DFT results

polar orthorhombic (Pca21) HfO2 with Zr on 75% of the cation sites, with the dopants filling adjacent cation planes in turn, normal to the polar phase's c axis, stress-free, Zr24Hf8O64 cell, single domain, axis 1 the long one and 3 along the polarization as counted from fluorite by DFT-r2SCAN (remark: not checked against measurements) → 33 component of the piezoelectric stress tensor e -1.42 C/m², 31 component of the piezoelectric stress tensor e -1.90 C/m², 32 component of the piezoelectric stress tensor e -1.77 C/m², 15 component of the piezoelectric stress tensor e -0.30 C/m², 24 component of the piezoelectric stress tensor e 0.71 C/m²
a-SiO2 slab with 4.1 surface OH per nm², tetrakis(tert-butoxo)hafnium adsorbed on a full inhibitor layer of (dimethylamino)trimethylsilane (bound by SiMe3(NMe2) + H* → SiC3H9* + C2H7N; 2.8 per nm²), in-plane cell area 1.45 nm² by transition-state theory on HSE06-D3(BJ)//r²SCAN+rVV10 (remark: not checked against measurements; one patch of a glass that a learned potential made; the slab has a lower form; with estimated vibrations) → base-10 logarithm of the rate constant for desorption of the intact molecule in s⁻¹ at 150 °C 11.5
hydrogenated amorphous silicon nitride (a-SiN:H, 20 at.% H, Si44N62H26 supercell), one H2 molecule, energetically preferred site in one glass model, centered 2.02 Å from the nearest atom of the unperturbed network, closest approach H–H at 2.01 Å, guest at rest by r²SCAN+rVV10 (remark: the glass is a bond-switching model) → highest harmonic frequency of the guest (host atoms fixed) 4280 1/cm, 2nd highest guest harmonic frequency in the frozen-host approximation 550 1/cm, harmonic vibrational frequency of the guest's 3rd highest mode with the glass atoms frozen 480 1/cm, harmonic vibrational frequency of the guest's 4th highest mode with the glass atoms frozen 450 1/cm, harmonic vibrational frequency of the guest's 5th highest mode with the glass atoms frozen 310 1/cm, harmonic vibrational frequency of the guest's 6th highest mode with the glass atoms frozen 200 1/cm
Zr5GeSb3 (P63/mcm), r²SCAN geometry by PBEsol + Boltzmann transport with a constant mean free path (remark: the same calculation in r2SCAN missed its lab check) → 1/(e·abs(mean RH)) at 295 K 0.454 ×10²² cm⁻³, Hall-effect mobility at 295 K per nm of carrier mean free path 5.21 cm²/(V s)
gaseous AlMe(CF3)⁺, singlet, rearranged, cation of: methyl(trifluoromethyl)aluminium by ωB97X-D3(BJ) → zero-point energy 1.341 eV
isolated neutral Ne–W atom pair, lowest state identified, atoms colliding head-on, vs. initial relative kinetic energy by scalar-relativistic CCSD(T) (remark: not checked against measurements; lacks spin-orbit coupling, which matters here) → classical turning point at 1 eV 2.113 Å, classical turning point at 3 eV 1.740 Å, classical turning point at 10 eV 1.468 Å, classical turning point at 30 eV 1.222 Å, classical turning point at 100 eV 0.941 Å, classical turning point at 300 eV 0.717 Å
pristine Cu(111), full inhibitor layer of bis(dimethylamino)dimethylsilane (bound by SiMe2(NMe2)2 → SiC6H17N2* + ½ H2), 1.48 nm² periodic slab, molecular surface concentration 2.0 nm⁻² by r²SCAN+rVV10 (remark: the full layer is unfavourable at 200 °C and 100 Pa; this layer may not form) → mean d_C-Cu at the adsorbate-surface interface 2.16 Å, mean d_N-Cu at the adsorbate-surface interface 2.19 Å, mean net Bader charge of the largest adsorbed fragment per molecule -0.29 e, supercell dipole moment change from the uninhibited surface, positive when the positive end points to the vacuum 1.64 e Å
AlCl3/wz-ZnO(10-10) (clean), undissociated, 0.75 molecules/nm² by ωB97M-V//r²SCAN+rVV10 (remark: not checked against measurements) → adsorption energy with respect to 1/2 Al2Cl6(g) -3.18 eV
Si–Ge oxidation by H2O2(aq) in SiGe modeled as the Si(GeH3)(OH)2-GeH3 cluster, reactants plus 3 explicit H2O, etchant conc. 1 M, multistep oxidative route by r²SCAN-D4/SMD//B3LYP-D4 (remark: this method missed its lab check; ωB97M-V's barriers for Ge and SiGe are far above those from measured etch rates) → overall free-energy barrier ΔG‡ (25 °C, largest climb from the reactants or any earlier minimum) 53.8 kJ mol⁻¹, log₁₀(k_TST/s⁻¹) per bond (25 °C, [etchant] = 1 M) 3.4
hydroxylated m-ZrO2(-111) slab with 4.5 bridge-bonded OH per nm² of surface, S atom (in CH3S; bonded to C, and to Zr of the surface; accepting an H bond from O) of reacted MeSH (split into CH3S (on Zr) and H (on O)), 0.75 nm⁻² coverage by PBEsol ΔSCF on r²SCAN+rVV10 geometries (remark: not checked against measurements; other products may be lower) → core-level S 2p3/2 binding-energy shift (relative to S bonded to H and C in gaseous MeSH) -3.36 eV
the reactant complex of the gas-phase oxidative addition Rh(C2H4)(acac) + H2O → RhH(C2H4)(acac)(OH), singlet; acac: acetylacetonate by PBE0-D3(BJ)//ωB97X-D3(BJ) (remark: not checked against measurements) → H(298 K) − ΣH(free reactants, 298 K) -88.9 kJ mol⁻¹
amorphous 3:1:1 indium-gallium-zinc oxide, In atom (neighbours O at 2.13, 2.14, 2.15, 2.18, 2.31 and 2.31 Å; nearest metal In at 3.19 Å; 4.79 Å from the defect) at an O vacancy (charge +1; the missing O was bonded to 4 In; nearest metals In at 1.9 Å, In at 2.1 Å, In at 2.3 Å, In at 2.8 Å and Zn at 3.8 Å) by LAK on r²SCAN geometries (remark: a learned potential made the glass; the structure isn't a minimum in HSE06; this form is never the stable one in HSE06) → site-projected s spin magnetisation (PAW sphere) 0.002 electrons, atomic p spin population (PAW sphere) 0.001 electrons, d-projected spin population within the atomic PAW sphere 0.001 electrons
reaction of HF with SiH(OH)(GeH3)2 in water to give SiF(OH)(GeH3)2 and H2, 1 M in pure H2O, no dissociation, no explicit solvent waters by ωB97M-V/C-PCM//B3LYP-D4 (remark: checked against only a few measurements) → reaction free energy at 25 °C -113.0 kJ mol⁻¹
indium zinc oxide (amorphous, 1 In per 5 Zn), In atom (bonded to 5 O; 2.33 Å from the defect) at an O vacancy (charge 0; the missing O was bonded to 3 In; nearest metals In at 1.8 Å, In at 1.9 Å, In at 2.3 Å, Zn at 3.1 Å and Zn at 3.2 Å) by LAK on r²SCAN geometries (remark: such values missed their lab check, which had only other elements; a learned potential made the glass; the sign means little, as η is near 1) → indium-115 quadrupolar coupling C_Q -282 MHz
bcc Mo asymmetric Σ75 (3 -4 0)/(2 -11 10) GB, 52.2° misorientation, with interstitial N, position 3 in the MLIP stability order of 147 sites (most stable = 1), coverage of 0.67 solute atoms per nm² by RPBE (remark: not checked against measurements) → E_seg relative to the most stable site in bulk Mo (negative if bound) -1.80 eV
amorphous Ta2O5 with 4.7 OH per nm², H2O adsorbed on a full inhibitor layer of trimethoxy(propyl)silane (bound by Si(nPr)(OMe)3 + H* → SiC5H13O2* + CH4O; 1.6 per nm²), 1.27 nm² cell by ωB97M-V//r²SCAN+rVV10 (remark: r2SCAN+rVV10 missed its lab check on layers' densities and losses; one patch of a glass that a learned potential made; the slab has a lower form) → non-dissociative adsorption energy (negative if bound) -0.49 eV